Calculated properties

Task: estimate the rVV10 result for NbOClBr2 (space group C2) (-1.6% uniaxial strain along [100]).
Answer: volume 24.8 Å³/atom

Q: What does PBEsol give for HfCa₂Se₄ (space group I4/mmm)?
A: The formation energy is -1.44 eV/atom.